Calculated properties

PBEsol ΔSCF on r²SCAN geometries predicts that a Hf atom (bonded to 5 O at 2.00 to 2.46 Å and 1 Mo at 3.46 Å; 2.5 Å into the monoclinic HfO2(010) from the electrode's outer plane) in a stack of monoclinic HfO2(010) between Mo(110) electrodes (remark: atoms' shifts narrowly missed their lab check; one small model of the interface; a final state screened by an electron from the metal, up to 1 eV under the poorly screened one; the oxide's binding energies are probably too high) has a ΔEB(Hf 4f) relative to HfF4 vapor (solid referred to the Fermi level, vapor to the vacuum level) of -9.32 eV.

RPBE on rescaled r²SCAN geometries gives Ta (Im-3m) (remark: not checked against measurements) an area-normalized bulk ballistic conductance G_bal/A along [111] at 300 K of 1.69 ×10¹⁵ S/m².

r²SCAN+rVV10 predicts that a surface O atom (bonded to 2 H and 2 Zn; donating an H bond to F, donating an H bond to O; 0.1 Å below the adsorbate-free surface's top heavy atom) beside intact adsorbed MoF6 on amorphous InGaZnO4 bearing 6.9 OH groups per square nanometer (coverage = 0.86/nm2) (remark: one small patch, and a learned potential made the glass; the surface is metastable, as it has a lower form; at best metastable, as a reacted form is lower; a bond of the surface opens) has a minimum O–H bond length of 1.00 Å, a longest O–H bond length of 1.01 Å, a minimum O–Zn bond length of 2.09 Å, a longest O–Zn bond length of 2.24 Å, a H-to-acceptor separation in the H bond donated to oxygen of 1.67 Å and a H-to-acceptor separation in the H bond donated to fluorine of 1.62 Å.

DFT (PBEsol) gives SnNiY (#62) (at the r2SCAN equilibrium geometry, lattice constants ordered b < a < c) an a-axis ρ₀λ figure of merit in the constant-mean-free-path approximation of 21.1 ×10⁻¹⁶ Ω m², a (ρ₀λ)_b, constant mean free path of 12.1 ×10⁻¹⁶ Ω m², a product of bulk resistivity and electron mean free path for current along c, with constant mean free path of 24.9 ×10⁻¹⁶ Ω m² and a ρ×λ figure of merit (constant mean free path, from the isotropic average of the conductivity tensor) of 17.6 ×10⁻¹⁶ Ω m².

r²SCAN+rVV10 predicts that anatase TiO2 with 2 Gd for Ti and 1 O vacancy in 16 formula units (lowest arrangement found, stress-free, space group P1) (remark: not checked against measurements; the anatase cell is probably only metastable; 4f levels left out) has an O character of the VBM of 0.94 and a proportion of the conduction band edge derived from titanium states of 0.96.

rev-vdW-DF2 predicts that the reaction acac* → CH3C(CH)O* + CH3CO* on Mo(110) (acac: acetylacetonate) (remark: not checked against measurements) has an energy of reaction with all species adsorbed separately of -0.40 eV.

PBE0-D3(BJ)//ωB97X-D3(BJ) gives the gas-phase dissociative ionization e⁻ + PHBr → PBr + H⁺ + 2 e⁻ (remark: not checked against measurements) a thermochemical threshold at 0 K of 16.61 eV.

PBE0-D3(BJ)//ωB97X-D3(BJ) predicts that the gas-phase ion-pair formation e⁻ + Mo(CO)2(N2) → Mo(CO)2⁻ + N2⁺ + e⁻ (remark: not checked against measurements) has a thermochemical threshold at 0 K of 15.84 eV.

HSE06+D3(BJ)//r²SCAN+rVV10 gives Mo_2 cluster on the clean AlN(10-10) surface (lowest-energy isomer identified, without surface reaction) (remark: the same calculation in r2SCAN+rVV10 missed its lab check) an average adatom–adatom binding energy per atom of the cluster, isolated-adatom reference (positive = attractive) of 1.04 eV, an adatom detachment energy (one atom, final state an isolated adatom) of 2.08 eV and a binding energy per atom relative to free atoms (positive = bound) of 3.39 eV.

DFT (r2SCAN) predicts that an In atom (neighbours O at 2.09, 2.14, 2.16, 2.16, 2.29 and 2.33 Å; nearest metal Zn at 2.99 Å) in a-InGaZnO (In:Ga:Zn = 4:2:3) (pristine structure from quench run 3) (remark: not checked against measurements; a learned potential made the glass) has an initial-state In 1s core-level binding energy shift relative to the In average in the defect-free film of -0.43 eV.

PBE0-D3(BJ)/SMD//B3LYP-D4 with no outer waters gives the aqueous conversion of [Fe(C2H8NO)2(OH)2(H2O)2]³⁺ (octahedral, sextet, ligand bound by 2 alcohol OH, protonated at amine N ×2 and coordinated alcohol O ×2) to [Fe(C2H7NO)2(H2O)3]³⁺ (octahedral, sextet, ligand bound by 1 alcohol O, 1 alcohol OH and 1 amine N, protonated at amine N and coordinated alcohol O) (balanced by liquid water; ligand, in any protonation state: ethanolamine) (remark: not checked against measurements) a standard Gibbs free energy change at 25 °C of 0.9 kJ mol⁻¹.

DFT (r2SCAN) gives an H atom (neighbours Ga at 1.57 Å (which has 3 O), Ga at 1.76 Å (4 O); nearest O at 2.29 and 2.52 Å) at an O vacancy holding one H (charge 0; as H on metal; the missing O was bonded to 3 Ga; nearest metals Ga at 1.7 Å, Ga at 1.8 Å, Ga at 2.2 Å, Ga at 3.4 Å and Ga at 3.5 Å) in a-In-Ga-O (cation ratio In:Ga = 1:5) (remark: not checked against measurements; a learned potential made the glass; it may ionize in a larger cell; this form is never the stable one in HSE06) a ¹H isotropic hyperfine parameter a of 15.2 MHz, a smallest-magnitude eigenvalue of the ¹H hyperfine matrix of 13.8 MHz, a ¹H HFCC (intermediate-magnitude principal component) of 14.0 MHz and a principal value of A(¹H) with the largest magnitude of 17.8 MHz.

PBEsol ΔSCF on r²SCAN+rVV10 geometries predicts that a C atom (in C6H6N; bonded to H and 2 C; C-C 1.38 to 1.40 Å; one of 2 alike) of the adsorbed product of the step OH* + aniline → NHPh* + H2O on hydroxyl-terminated bixbyite Y2O3(111) with 3.1 bridging OH groups per square nanometer (coverage = 0.52/nm2) (remark: not checked against measurements; the product may have lower forms) has a core-level C 1s binding-energy shift (relative to C bonded to H and 2 C in gaseous aniline, 1.39 and 1.40 Å from its heavy neighbours) of -1.01 eV.

PW6B95-D3(BJ)//ωB97X-D3(BJ) gives the gas-phase encounter complex of HfCl4 and Si(OSiH3)3 leading to HfCl3 and SiCl(OSiH3)3 (doublet; second reactant: a molecular model of an E′ centre, which is a threefold Si with an unpaired electron; surface modeled: silica) (remark: not checked against measurements; strong spin-orbit coupling is left out) a 298 K enthalpy referenced to the isolated reactants of -62.5 kJ mol⁻¹.

DFT (r2SCAN) gives a Zn atom (neighbours O at 1.91, 1.94, 2.03 and 2.03 Å; nearest metal Zn at 2.94 Å; 4.0 Å from the defect) at an O vacancy (charge +2; the missing O was bonded to 4 In; nearest metals In at 2.1 Å, In at 2.3 Å, In at 2.6 Å, In at 2.7 Å and Zn at 3.0 Å) in amorphous In-Zn oxide (In:Zn = 1:1) (remark: not checked against measurements; a learned potential made the glass; includes a lasting rearrangement of the glass; without the cell's charged background, about 0.2 eV higher per unit of positive charge; with the core hole its sign may differ) an initial-state Zn 1s core-level binding energy shift relative to the Zn average in the defect-free film of 0.01 eV and an initial-state Zn 1s core-level binding energy shift relative to the same atom in the defect-free structure of 0.53 eV.

rev-vdW-DF2 predicts that solid W(C10H16Si)(CO)3 (C10H16Si has SMILES Cc1ccc([Si](C)(C)C)cc1) (molecular crystal, SG P21/c, 4 f.u./primitive cell, hypothetical packing modeled on the Cr analog) has an average tungsten–carbon bond length of 2.237 Å, a shortest intermolecular oxygen–hydrogen contact distance of 2.41 Å, a shortest intermolecular carbon–hydrogen contact distance of 2.77 Å, a shortest intermolecular oxygen–carbon contact distance of 3.13 Å and a shortest intermolecular tungsten–oxygen contact distance of 4.04 Å.

r²SCAN+rVV10 predicts that the reaction SiH2* → Si* + H2(g) (elimination from an adsorbed fragment; the group's H leaves with one of its own H atoms) bridging the two atoms of one dimer (Si and Si) on Si(001)-(2×1) with no spectator adsorbates around the reaction site (A = 2.36 nm² per surface cell) (remark: not checked against measurements) has an energy change of reaction, final state = separated products of 1.74 eV, a ΔE_rxn (adsorbed products, before desorption) of 1.69 eV and a desorption energy of the gas-phase product of 0.05 eV.

DFT (r2SCAN) gives an In atom (bonded to 5 O at 2.09 to 2.20 Å) in amorphous In-Ga-Zn oxide (In:Ga:Zn = 5:1:6) (defect-free, quenched sample 1) (remark: such values missed their lab check, which had only other elements; a learned potential made the glass) a ¹¹⁵In C_Q of 369 MHz and an EFG asymmetry parameter η of 0.28.

harmonic transition-state theory on RPBE//rev-vdW-DF2 predicts that the reaction CH3CH2OH* → CH2CH2OH* + H* on Ru(0001) precovered with 1.3 PhEt per nm² (1.59 nm² cell, PhEt: ethylbenzene) has a log10 of the reverse rate constant in s⁻¹ at 300 °C, per site at unit coverages of 4.0.

PBE0-D3(BJ) gives gaseous SnF2Cl2 a molecular dipole moment of 1.52 D, an E(HOMO) of -10.22 eV, a calculated ε_LUMO − ε_HOMO of 6.94 eV, a zero-point vibrational energy of 16.9 kJ mol⁻¹, a standard molar entropy at 298 K of 360 J/(mol K) and a harmonic IR peak position of the most intense band of 661 cm-1.

LAK on r²SCAN geometries predicts that a Ga atom (neighbours O at 1.77, 1.89 and 1.90 Å; nearest metal Ga at 2.51 Å; 2.41 Å from the defect) at an O vacancy holding one H (charge 0; as H on metal; the missing O was bonded to 3 Ga; nearest metals Ga at 1.7 Å, Ga at 1.8 Å, Ga at 2.4 Å, Ga at 3.4 Å and Ga at 3.7 Å) in a-Ga-Zn-O (cation ratio Ga:Zn = 5:1) (remark: a learned potential made the glass; this form is never the stable one in HSE06) has a s contribution to the local spin moment in the PAW sphere of 0.032 electrons, a p contribution to the atom's net spin in its projector augmented-wave (PAW) sphere of 0.080 electrons and an on-site d spin population (PAW sphere) of 0.026 electrons.

r²SCAN on r²SCAN+rVV10 geometries predicts that a C atom (bonded to H, O and C) of gaseous acetaldehyde (MeCHO) (isolated molecule) has a net Bader charge of the carbon atom in the ground state of 1.03 e and a Q_Bader of C (final state, incl. core-hole charge) of 0.03 e.

r²SCAN+rVV10 gives Cu(100)-supported Rh4 cluster (lowest-energy isomer identified, without surface reaction) (remark: this method missed its lab check; a larger cell may hold a lower, longer shape) an average adatom–adatom binding energy per atom of the cluster, isolated-adatom reference (positive = attractive) of 0.69 eV, an adatom detachment energy (one atom, final state an isolated adatom) of 1.19 eV, an excess energy per atom relative to the bulk metal of 1.00 eV, a binding energy per atom relative to free atoms (positive = bound) of 4.79 eV and an energy to split into supported clusters of 2 and 2 atoms of 1.37 eV.

r²SCAN+rVV10 predicts that a surface Ir atom (bonded to 9 Ir, and to C of the adsorbate; 0.2 Å above the adsorbate-free surface's top heavy atom) beside intact adsorbed Mo(CO)6 on adsorbate-free Ir (111) facet (coverage = 0.98/nm2) (remark: at best metastable, as a reacted form is lower) has a shortest Ir-Ir bond distance of 2.70 Å, a d_max(Ir–Ir) of 2.87 Å and a surface–adsorbate Ir–C bond length of 1.95 Å.